Within r2SCAN+rVV10//rev-vdW-DF2, CH₃ on Ru(0001) with 1.3 dmpd nm⁻² preadsorbed (1.59 nm² cell, dmpd: 2,4-dimethylpentadienyl) (remark: the same calculation in rev-vdW-DF2 missed its lab check on clean surfaces) is found to have a chemisorption or physisorption energy (negative if bound) of -2.27 eV.
BAs (F4̄3m) ((001)[110] shear loading, all other σ_ij = 0) was studied in r2SCAN, where its relative volume change at 1.4% shear strain equals 0.0 %, its relative volume change at 3.5% shear strain equals 0.1 %, its relative volume change at 7% shear strain equals 0.3 %, its relative volume change at 10.5% shear strain equals 0.6 %, its relative volume change at 14% shear strain equals 1.2 % and its relative volume change at 17.5% shear strain equals 1.9 %.